Computed values

r²SCAN+rVV10 predicts that the reaction Zr-O + CH3OH → Zr-OCH3 + H-O of one molecule with one Zr-O bond in amorphous ZrO2 network (reaction product for a single bond of length 2.02 Å selected for low TS energy, target Zr bound to 6 O, departing O bound to 3 Zr at 130° and 132° from the bond) (remark: a learned potential made the glass; other bonds change too; the attacked bond doesn't fully break) has a Zr···O separation of the attacked centre and the leaving atom of 2.28 Å, a distance of the molecule's oxygen atom from the attacked zirconium atom of 2.37 Å, an interatomic distance between the reacting molecule's O and the migrating H of 2.49 Å and an O(leaving)–H(transferred) distance of 0.98 Å.
r²SCAN+rVV10 predicts that the reaction Zr-O + NH3 → Zr-NH2 + H-O of one molecule with one Zr-O bond in amorphous ZrSiO4 network (encounter complex at a typical 2.19 Å bond, attacked Zr 7-fold coordinated by O, leaving O bound to 1 Si and 2 Zr at 102° and 105° to the bond) (remark: a learned potential made the glass; other bonds change too) has a Zr···O separation of the attacked centre and the leaving atom of 2.22 Å, a distance of the molecule's nitrogen atom from the attacked zirconium atom of 3.79 Å, an interatomic distance between the reacting molecule's N and the migrating H of 1.02 Å and an O(leaving)–H(transferred) distance of 3.76 Å.